First-principles data

HISS predicts that a regular O atom (as a self-trapping site) near the interface of amorphous HfO2 on amorphous In3GaZn2O8 (1.3 Å into the amorphous In3GaZn2O8 from interface 1, at a site bonded to 1 Hf + 2 In) (remark: one site in one model; a metastable level in HSE06; the glass itself may hold the carrier; the same calculation in HSE06 missed its lab check) has a Fermi level above the amorphous In3GaZn2O8 VBM at which charge states +2 and +1 have equal formation energy of 0.90 eV and a Fermi level above the amorphous In3GaZn2O8 VBM at which charge states +1 and 0 have equal formation energy of 0.23 eV.